According to r²SCAN, the (110) facet of AlNiRh$_{2}$ (Fm-3m) (6.2-Å-thick slab) has a γ$_{surf}$ of 2.14 J m⁻².
At the LDA level, the (110) facet of CuSe$_{3}$TlZr (Cmcm) (7.4-Å-thick slab) (remark: doubtful: it includes the strain energy of another functional's geometry) shows a γ$_{surf}$ of 0.53 J m⁻².
According to HSE06, As$_{3}$Ga$_{2}$In$_{2}$P (Amm2) has a computed widest band gap in the vicinity of the Fermi level of 0.817 eV and a computed HOMO-LUMO gap of 0.817 eV.
At the r²SCAN level, a Cu-for-Co substitution in Co$_{2}$FeNi$_{2}$Pt$_{5}$ (P4/mmm) (dopant: Cu, 25%) (remark: doubtful: the run may have ended in a false, metastable or unconverged electronic or spin state) shows a unit cell dimension a of 2.712 Å, a unit cell dimension c of 18.24 Å, an avg. dopant–NN distance (12 neighbors) of 2.679 Å and an atomic volume change ΔΩ/Ω$_{0}$ of 0.385 %.
According to HSEsol, Mo$_{2}$Ti (Fd-3m) has an average DOS within approximately ±0.4 eV of the Fermi level of 0.424 states/eV per atom.
According to r²SCAN-L, a Zn-for-Al substitution in AlGeO$_{5}$Y (Pbam) (1 in every 4 substituted) (remark: doubtful: it includes the strain energy of another functional's geometry) has a substitution energy of 6.17 eV.
According to PBEsol, Al$_{5}$As$_{3}$Sb$_{2}$ (Imm2) has a direction-averaged hole mass m$_{h}$ (harmonic mean) of 0.307 mₑ, a G$_{VRH}$ of 34.38 GPa, an E$_{Hill}$ of 87.34 GPa, a VRH Poisson's ratio of 0.270 and an empirically predicted hardness H$_{V}$ of 5.191 GPa.
At the HSE06 level, a neutral Pt-on-Ga antisite (10-fold site) in BaPt2CuGa4 (R-3m) (32-atom cell, from the pure elements) (remark: doubtful: it includes the strain energy of another functional's geometry) shows an E$_{form}$ of -0.04 eV.